- amorphous phase of In-Ga-Zn-O with 4:2:3 cation stoichiometry, In atom (bonded to 5 O; 3.73 Å from the defect) at an O vacancy holding one H (charge +1; as H on metal; the missing O was bonded to 1 In, 1 Ga and 2 Zn; nearest metals Zn at 1.9 Å, Zn at 2.0 Å, Ga at 2.9 Å, Ga at 3.0 Å and In at 3.7 Å): r²SCAN (remark: not checked against measurements; a learned potential made the glass; includes a lasting rearrangement of the glass; without the cell's charged background, about 0.2 eV higher per unit of positive charge; with the core hole its sign may differ) In 1s binding energy shift without final-state effects, relative to the In average in the defect-free film 0.67 eV, initial-state ΔBE(In 1s) vs. the same atom without the defect 0.04 eV
- amorphous phase of In-Ga-Zn-O with 5:1:6 cation stoichiometry, In atom (bonded to 6 O; 2.85 Å from the defect) at interstitial H (charge -1; as a hydroxyl; nearest metals In at 2.6 Å, Zn at 2.6 Å, In at 2.7 Å, Zn at 2.7 Å and In at 2.8 Å): r²SCAN (remark: not checked against measurements; a learned potential made the glass; the structure isn't a minimum in HSE06; it may ionize in a larger cell; metals trap two of the electrons, and in HSE06 such forms are almost never as stable as charge +1; without the cell's charged background, about 0.2 eV higher per unit of positive charge; with the core hole its sign may differ) In 1s binding energy shift without final-state effects, relative to the In average in the defect-free film 0.14 eV, initial-state ΔBE(In 1s) vs. the same atom without the defect 0.04 eV
- In2O3 in the amorphous phase, In atom (neighbours O at 2.08, 2.14, 2.18, 2.22, 2.31 and 2.37 Å; nearest metal In at 3.32 Å), undefected host, quenched structure no. 1: r²SCAN (remark: not checked against measurements; a learned potential made the glass) In 1s binding energy shift without final-state effects, relative to the In average in the defect-free film 0.00 eV
- low-density a-InGaZnO4 model with ρ = 5.53 g·cm⁻³, In atom (neighbours O at 2.12, 2.17, 2.19, 2.24, 2.24 and 2.25 Å; nearest metal In at 3.19 Å; 2.73 Å from the defect) at interstitial H (charge +1; as a hydroxyl; nearest metals In at 2.7 Å, In at 2.7 Å, Ga at 2.9 Å, In at 3.6 Å and Ga at 4.0 Å): r²SCAN (remark: not checked against measurements; a learned potential made the glass; without the cell's charged background, about 0.2 eV higher per unit of positive charge; with the core hole its sign may differ) In 1s binding energy shift without final-state effects, relative to the In average in the defect-free film 0.08 eV, initial-state ΔBE(In 1s) vs. the same atom without the defect 0.17 eV
- amorphous phase of In-Ga-Zn-O with 2:1:1 cation stoichiometry, In atom (bonded to 6 O; 3.93 Å from the defect) at an O vacancy (charge 0; the missing O was bonded to 2 In and 2 Zn; nearest metals Zn at 1.6 Å, In at 1.9 Å, In at 2.2 Å, Zn at 2.4 Å and In at 3.5 Å): r²SCAN (remark: not checked against measurements; a learned potential made the glass; with the core hole its sign may differ) In 1s binding energy shift without final-state effects, relative to the In average in the defect-free film -0.43 eV, initial-state ΔBE(In 1s) vs. the same atom without the defect -0.01 eV
- amorphous In-Zn oxide (In:Zn = 1:2), In atom (bonded to 6 O; 3.66 Å from the defect) at an O vacancy holding one H (charge +1; as H on metal; the missing O was bonded to 2 In and 2 Zn; nearest metals Zn at 1.9 Å, In at 2.1 Å, In at 2.3 Å, Zn at 2.9 Å and Zn at 3.5 Å): r²SCAN (remark: not checked against measurements; a learned potential made the glass; without the cell's charged background, about 0.2 eV higher per unit of positive charge; with the core hole its sign may differ) In 1s binding energy shift without final-state effects, relative to the In average in the defect-free film 0.00 eV, initial-state ΔBE(In 1s) vs. the same atom without the defect 0.05 eV
- amorphous In-Zn oxide (In:Zn = 5:1), In atom (bonded to 5 O; to 6 O without the defect; 2.62 Å from the defect) at an O vacancy holding one H (charge +1; as H on metal; the missing O was bonded to 4 In and 1 Zn; nearest metals Zn at 1.9 Å, In at 2.4 Å, In at 2.6 Å, In at 2.8 Å and In at 2.8 Å): r²SCAN (remark: not checked against measurements; a learned potential made the glass; without the cell's charged background, about 0.2 eV higher per unit of positive charge; with the core hole its sign may differ) In 1s binding energy shift without final-state effects, relative to the In average in the defect-free film 0.22 eV, initial-state ΔBE(In 1s) vs. the same atom without the defect 0.39 eV
- amorphous phase of In-Ga-Zn-O with 2:3:1 cation stoichiometry, In atom (bonded to 5 O; 3.97 Å from the defect) at an O vacancy holding one H (charge +1; as H on metal; the missing O was bonded to 2 In, 1 Ga and 1 Zn; nearest metals Ga at 1.8 Å, In at 2.1 Å, Zn at 2.5 Å, In at 2.5 Å and In at 3.6 Å): r²SCAN (remark: not checked against measurements; a learned potential made the glass; without the cell's charged background, about 0.2 eV higher per unit of positive charge; with the core hole its sign may differ) In 1s binding energy shift without final-state effects, relative to the In average in the defect-free film 0.29 eV, initial-state ΔBE(In 1s) vs. the same atom without the defect 0.09 eV